Simulation summary

Crystal	Case	Functional	Remark	Result
decomposition of surface-bound CH₃C(C)C(C)CHCHCC to surface-bound CH₂C(C)C(C)CHCHCC and hydrogen adatom on Ru(0001)	-	harmonic transition-state theory on optB88-vdW//rev-vdW-DF2	the same calculation in rev-vdW-DF2 missed its lab check on barriers	log10 of the forward rate constant in s⁻¹ (200 °C) 4.8; log10 of the forward rate constant in s⁻¹ (300 °C) 6.2; log10 of the forward rate constant in s⁻¹ (400 °C) 7.2; log10 of the backward rate constant in s⁻¹ (300 °C, per site at unit coverages) 5.6
dissociation of adsorbed MoF₆ into adsorbed MoF₅ and F on Zn-precovered Mo(110) (14.3 Zn atoms per nm²)	slab area 1.12 × 10⁻¹⁴ cm² per cell	harmonic transition-state theory on RPBE//rev-vdW-DF2	DFT didn't follow the whole path; may be too fast, as any rise to the separated fragments isn't counted	log10 of the forward rate constant in s⁻¹ (200 °C) 0.2; log10 of the forward rate constant in s⁻¹ (300 °C) 2.2; log10 of the forward rate constant in s⁻¹ (400 °C) 3.7; log10 of the reaction probability per collision from the gas (300 °C) -5.0
the reaction CH3CH2CH2* → CH3CH2CH* + H* on Si-terminated hexagonal MoSi2(10-11)	-	harmonic transition-state theory on RPBE//rev-vdW-DF2	-	log10 of the forward rate constant in s⁻¹ (200 °C) 3.2; log10 of the forward rate constant in s⁻¹ (300 °C) 4.8; log10 of the forward rate constant in s⁻¹ (400 °C) 6.0; log10 of the backward rate constant in s⁻¹ (300 °C, per site at unit coverages) 3.8
the reaction CCHCHCCCHCC* → CCHCHCCCHC* + C* on Ir(211)	-	harmonic transition-state theory on r2SCAN+rVV10//rev-vdW-DF2	the same calculation in rev-vdW-DF2 missed its lab check on barriers	log10 of the forward rate constant in s⁻¹ (200 °C) -1.3; log10 of the forward rate constant in s⁻¹ (300 °C) 1.3; log10 of the forward rate constant in s⁻¹ (400 °C) 3.2; log10 of the backward rate constant in s⁻¹ (300 °C, per site at unit coverages) -0.8
reaction Ni(acac)2* → Ni(CH3C(O)CC(CH3)O)(acac)* + H* on Al/Ni-terminated NiAl(110) precovered with 1.8 acac per nm²	1.64 nm² cell, acac: acetylacetonate	harmonic transition-state theory on RPBE//rev-vdW-DF2	may be too fast, as any rise to the separated fragments isn't counted; the reactant is unbound in this method, so this means little	log10 of the forward rate constant in s⁻¹ (200 °C) -6.0; log10 of the forward rate constant in s⁻¹ (300 °C) -2.6; log10 of the forward rate constant in s⁻¹ (400 °C) -0.2
the reaction CH3CHCHC(CH3)O* → CH3CCHC(CH3)O* + H* on Si-terminated CoSi2(111)	-	harmonic transition-state theory on RPBE//rev-vdW-DF2	-	log10 of the forward rate constant in s⁻¹ (200 °C) 8.8; log10 of the forward rate constant in s⁻¹ (300 °C) 9.6; log10 of the forward rate constant in s⁻¹ (400 °C) 10.2; log10 of the backward rate constant in s⁻¹ (300 °C, per site at unit coverages) 10.2; log10 of the reaction probability per collision from the gas (300 °C) -8.2
SiHN(CH₃)₂(a) → SiN(CH₃)₂(a) + H(a) on the Si-terminated (112) face of the tetragonal polymorph of WSi₂	-	harmonic transition-state theory on optB88-vdW//rev-vdW-DF2	the same calculation in rev-vdW-DF2 missed its lab check on barriers; the surface itself rearranges; the barrier may be too low, as DFT didn't follow the whole path	log10 of the forward rate constant in s⁻¹ (200 °C) 5.4; log10 of the forward rate constant in s⁻¹ (300 °C) 6.9; log10 of the forward rate constant in s⁻¹ (400 °C) 8.0
the reaction TiI2* → TiI* + I* on Si-terminated C54-TiSi2(111)	-	harmonic transition-state theory on optB88-vdW//rev-vdW-DF2	the same calculation in rev-vdW-DF2 missed its lab check on barriers	log10 of the forward rate constant in s⁻¹ (200 °C) 9.7; log10 of the forward rate constant in s⁻¹ (300 °C) 10.1; log10 of the forward rate constant in s⁻¹ (400 °C) 10.4; log10 of the backward rate constant in s⁻¹ (300 °C, per site at unit coverages) 11.5